DFT results

Calculations on Nb₃V₂Zn [Cmmm] with PBEsol yield a polycrystalline longitudinal sound velocity of 5.445 km/s, a speed of sound (shear waves, polycrystal) of 2.348 km/s and a Debye temperature ΘD from the average sound velocity of 317.7 K.
Calculations on HfAuCu₄ [F4̄3m] with PET-OMat-S (machine-learned potential) yield a polycrystalline longitudinal sound velocity of 4.373 km/s, a speed of sound (shear waves, polycrystal) of 2.390 km/s and a Debye temperature ΘD from the average sound velocity of 330.2 K.